First-principles data

[r²SCAN] orthorhombic NpO2(IO3) (Pna21): nearest neighbours (I–O) = 1.80 Å, nearest neighbours (Np–O) = 1.83 Å
[r2SCAN+rVV10] Tl4MgBr6 (P4/mnc): electrons per atom (filled shells, Tl 6s) = 1.9, band centre from the valence band top (filled shells, Tl 6s) = -3.50 eV, electrons per atom (filled shells, Tl 6p) = 0.9, electrons per atom (filled shells, Br 4p) = 5.5, band centre from the valence band top (filled shells, Br 4p) = -1.70 eV
[r²SCAN] rhombohedral YSF (R-3m): mean Bader basin volume (Y) = 13.6 Å³, mean Bader basin volume (S) = 31.6 Å³, mean Bader basin volume (F) = 13.3 Å³
[r²SCAN] tetragonal BaEuAg2Se2F2 (P4mm): magnetisation = 0.48 T, spin polarisation at Fermi level = 88 %
[r²SCAN] orthorhombic Y5HfRh6 (Immm): wavelength (dip in reflectance) = 450 nm, reflectance (dip in reflectance) = 32 %
[r²SCAN] ScZr3C4 (P2/c) (remark: metallic, and in good metals electrons carry most of the heat): bulk over shear modulus = 1.46, longitudinal sound speed = 8.29 km/s, transverse sound speed = 4.97 km/s, mean sound speed = 5.49 km/s, Debye temperature = 696 K, minimum lattice thermal conductivity = 1.8 W/(m K)
[r²SCAN] tetragonal Cu6MnWSe8 (P-4m2): electrons per atom (filled shells, Se 4p) = 4.6, band centre from the Fermi level (filled shells, Se 4p) = -3.82 eV
[r²SCAN] tetragonal MoCr2Pt9 (P4/mmm): mean Bader charge (Mo) = 1.28 e, mean Bader charge (Cr) = 1.16 e, mean Bader charge (Pt) = -0.40 e
[r²SCAN] trigonal Y2PdAl6 (P-3m1): width of hyperbolic range = 0.00 eV, mean interband ε2 from 800 to 2500 nm = 40
[r²SCAN] orthorhombic Ni6RhZn (Fmmm): net moment = 0.6 μB/atom
[r²SCAN] HfPd9Bi2 (P4/mmm): calculated band gap = 0.0 eV
[r2SCAN+rVV10] triclinic CoPaTe2 (P1): hole density of states mass = 2.8 m_e, effective density of valence states at 300 K = 1.2e+20 per cm³, distance to the next valence band = 0.21 eV